First-principles data

Compound, Space group, System, Functional, Result
L12 Ni3In, -, "In-site Cd, substitution level 1/8", DFT (r2SCAN), N(E) within ~0.4 eV of EF 0.784 states/eV per atom; DOS spin polarization near EF -51.84 %; cell spin magnetic moment 7.502 μB; largest local magnetic moment (spin contribution) 0.370 μB
Cu1 Nb2 Zn3, No. 194, "Zn-site Li, substitution level 1/18", DFT (PBEsol), N(E) within ~0.4 eV of EF 0.867 states/eV per atom
HfZrSe2Te2, Pm, "neutral Te vacancy (site 1 of 4), 24-atom cell", vdW-DF-cx, N(E) within ~0.4 eV of EF 0.411 states/eV per atom
Cr1 Nb1 S5, No. 11, -, DFT (r2SCAN), N(E) within ~0.4 eV of EF 0.260 states/eV per atom; DOS spin polarization near EF 54.13 %; largest local magnetic moment (spin contribution) 2.699 μB